DFT results

BaCdPF [P4/nmm, #129], carriers: holes by DFT-HSE06 (remark: or more) => mh* (HSE06, no SOC, heaviest direction) 50 m₀